1. gaseous ScEt2(NH2), name: amidodiethylscandium: ωB97M-V//ωB97X-D3(BJ) Sc 4s share of the extra electron's orbital in the rearranged anion 35 %, Sc 3d share of the extra electron's orbital in the rearranged anion 28 %, share of the extra electron's orbital in the rearranged anion that lies outside the free atoms' occupied shells 31 %, root-mean-square radius of the extra electron's orbital in the rearranged anion 2.6 Å